Computed values

[HSE06 ΔSCF on r2SCAN+rVV10 geometries] hydroxylated monoclinic HfO2 (-111) facet with 2.3 terminal OH and 2.3 μ-OH groups per nm², O atom (in C4H13HfN2O; bonded to H and Hf) of the adsorbed product of the step O-Hf(NMe2)3* + H2O → O-Hf(NMe2)2(OH)* + HNMe2 (earlier: Hf(NMe2)4 binds at O-H and loses NMe2 as HNMe2), coverage 0.76 per nm² (remark: its lab check passed, but had no case like this; the product may have lower forms): O 1s BE (vs. E_vac of the adsorbate-free surface, one-point calibration to experiment) = 536.66 eV, O 1s core-level shift with respect to the substrate line = 1.47 eV
[PBEsol ΔSCF on r2SCAN+rVV10 geometries] α-cristobalite SiO2(101) slab with single (Q3) silanols at a coverage of 4.9 nm⁻², surface O atom (bonded to Si, and to Ta of the adsorbate; 0.3 Å below the adsorbate-free surface's top heavy atom) beside the adsorbed product of the step Ta-O-H* + HfCl4 → Ta-O-HfCl3* + HCl (earlier: TaCl5 binds at O-H and loses Cl as HCl, then H2O replaces the grafted group's Cl with OH, releasing HCl (four times)), coverage 0.61 per nm² (remark: its lab check passed, but had no case like this; the product may have lower forms): O 1s BE (vs. E_vac of the adsorbate-free surface, one-point calibration to experiment) = 537.28 eV, O 1s core-level shift with respect to the substrate line = -0.66 eV
[r2SCAN ΔSCF on r2SCAN+rVV10 geometries] OH-terminated amorphous Al2O3 (7.2 OH nm⁻²), surface O atom (bonded to H and 2 Al; donating an H bond to O; 2.5 Å below the adsorbate-free surface's top heavy atom) beside intact adsorbed GaMe3, coverage 0.90 per nm² (remark: its lab check passed, but had no case like this; one small patch, and a learned potential made the glass; the surface is metastable, as it has a lower form; a bond of the surface opens): O 1s BE (vs. E_vac of the adsorbate-free surface, one-point calibration to experiment) = 537.93 eV, O 1s core-level shift with respect to the substrate line = 1.90 eV, O 1s initial-state shift vs. the substrate line = 1.36 eV, screening component of the substrate-referenced oxygen 1s binding-energy shift = 0.54 eV